Calculations on an O atom (bonded to 2 Ga and 1 Zn at 1.84 to 2.00 Å) in amorphous Ga-Zn oxide (Ga:Zn = 2:1) (defect-free, quenched sample 5) with LAK on r2SCAN geometries (remark: such values missed their lab check; a learned potential made the glass) yield a ¹⁷O quadrupole coupling constant (C_Q) of 5.05 MHz.
With DD-PBE0 on HSE06 geometries, we obtain for vanadium (V, which isn't a vacancy) on Al's site in alpha-Al2O3 (R-3c) (charge 0, spin 1, about C3 symmetry, nucleus: V with 6 O at 1.94 to 2.03 Å, part of the defect and with the most spin) (remark: transition-metal guests' couplings missed their lab check; the orbital term is left out, and may be large) an isotropic hyperfine constant a_iso of vanadium-51 of -133 MHz and a b(⁵¹V) (A∥ = a + 2b) of -34.3 MHz.